Ga₂In₂Se₃Te (space group No. 6), nanosheet, 3 ML / vdW-DF (remark: doubtful) / conduction band minimum below the vacuum level: 5.23 eV
Al₄As₃GaP₂ (space group No. 160), (112̄0) surface plane, d_slab = 5.9 Å / DFT (LDA) / conduction band minimum below the vacuum level: 5.23 eV
LiNa₃O₅W (space group No. 2), (110) surface plane, d_slab = 8.7 Å / DFT-PBEsol / conduction band minimum below the vacuum level: 1.54 eV
CaOCl, neutral O vacancy in a sheet, 24-atom cell / DFT-r2SCAN / conduction band minimum below the vacuum level: 4.10 eV
Hf₃Lu₄O₁₂ (space group No. 2), (110) surface plane, d_slab = 7.8 Å / DFT-PBEsol / conduction band minimum below the vacuum level: 2.30 eV
lithium metastannate (space group No. 36), (100) surface plane, d_slab = 10.1 Å / r²SCAN+rVV10 / conduction band minimum below the vacuum level: 3.69 eV
I₆Mg₂Mn (space group No. 162), nanosheet, layer number N = 1 / DFT (LDA) / conduction band minimum below the vacuum level: 4.33 eV
AlGaN₂ (space group No. 8), (010) surface plane, d_slab = 6.3 Å / HSE06@PBE / conduction band minimum below the vacuum level: 3.15 eV
CaCr₂O₈Sr (space group No. 119), (100) surface plane, d_slab = 7.4 Å / r²SCAN+rVV10 / conduction band minimum below the vacuum level: 4.70 eV
CaGeSr (space group No. 129), (100) surface plane, d_slab = 22.0 Å / PBEsol+D3(BJ) / conduction band minimum below the vacuum level: 2.67 eV
Hf₃S₃Se₂Te, nanosheet / mTASK (remark: doubtful) / conduction band minimum below the vacuum level: 4.33 eV
Li2CaAg2P2 (space group R-3m), (10-11) surface, 10.9 Å film / AM05 / conduction band minimum below the vacuum level: 2.88 eV
AsSbTe₃ (space group No. 12), nanosheet, 2 ML / r²SCAN+D3(BJ) / conduction band minimum below the vacuum level: 4.28 eV
SiSn (space group No. 186), (112̄0) surface plane, 4.2 Å film with H-terminated surfaces / DFT-r2SCAN / conduction band minimum below the vacuum level: 2.62 eV
Ga₄SSeTe₂, neutral gallium vacancy (V_Ga) (site 5 of 8) in a sheet, simulation box of 32 atoms / DFT-HSE06 (remark: doubtful) / conduction band minimum below the vacuum level: 5.47 eV
NaSO4 (space group P-1), (001) surface, 17.3 Å film / SOGGA / conduction band minimum below the vacuum level: 2.73 eV
GaP (space group P42/mnm), (001) surface, 7.7 Å film / DFT-HSE06 / conduction band minimum below the vacuum level: 3.75 eV; vs lab value: GaP (zincblende, F-43m): electron affinity 3.8 eV (298 K)
Sb2S2Te (space group R-3m), sheet, 3 layers / r²SCAN+D4 / conduction band minimum below the vacuum level: 4.89 eV
STeW, nanosheet / DFT-r2SCAN (remark: doubtful) / conduction band minimum below the vacuum level: 4.60 eV
I₅LiNa₄ (space group No. 71), (100) surface plane, d_slab = 8.9 Å / DFT-PBEsol / conduction band minimum below the vacuum level: 2.35 eV
Bi₂Ge₂Se₅, nanosheet / SCAN / conduction band minimum below the vacuum level: 4.82 eV
CdMgTe₂ (space group No. 160), (112̄0) surface plane, d_slab = 6.9 Å / DFT-PBEsol / conduction band minimum below the vacuum level: 3.55 eV
theta-aluminium oxide (space group No. 12), (100) surface plane, d_slab = 5.7 Å / DFT-PBEsol / conduction band minimum below the vacuum level: 2.75 eV; vs lab value: Al2O3 (phase not stated): electron affinity 1.92 eV
ScSbS3 (space group P21/m), sheet, 2 layers / HSE06+D3(BJ) / conduction band minimum below the vacuum level: 4.52 eV